Compound  Space group  System  Theory  Remark  Result
CoNi3Si4  Pm  -  GGA-PBEsol  -  volume 12 Å³/atom
Hf15SiO32  P1  -  HSE  -  theoretical band gap with spin-orbit coupling 5.86 eV
TaRhGa  Pnma  (110) surface  r²SCAN  -  surface energy 2.1 J/m2
Hf2Se3S3  Pm  -  optB88-vdW  -  density 6.28 g/cm³; energy above competing phases 74 meV/atom
(103)-oriented chalcopyrite-type zinc tin antimonide surface  -  -  r2SCAN+rVV10  -  surface energy 0.7 J/m2
In2WO6  P212121  (001) surface  r²SCAN  -  surface energy 1.3 J/m2
Pd6AuZn  Fm-3m  -  GGA-PBEsol  -  shear modulus 56 GPa; Young's modulus 154 GPa
Mn3WO6  R-3  -  r2SCAN+U  -  formation energy -2.1 eV/atom
Bi2GeSe4  R3m  -  r2SCAN+rVV10  -  density 7.01 g/cm³; energy above competing phases 47 meV/atom; cohesive energy 3.19 eV/atom
(10-11)-oriented SrRu2O6 surface  P-31m  -  r²SCAN  -  surface energy 0.9 J/m2
Sm3NS3  Pnma  interstitial arsenic atom (As_i)  the study of a defect in HSE06 (with r2SCAN's lattice and size correction)  4f levels left out  defect's donor level by HSE06, below the conduction-band bottom 0.85 eV; defect's acceptor level by HSE06, above the valence-band top 1.33 eV; defect's deepest level by HSE06, from the nearer band edge 0.93 eV
Sc2MgRh4Ge3  P-4m2  -  r²SCAN  -  density 7.31 g/cm³; energy above competing phases 167 meV/atom; cohesive energy 5.06 eV/atom; states at Fermi level 0.57 per eV per atom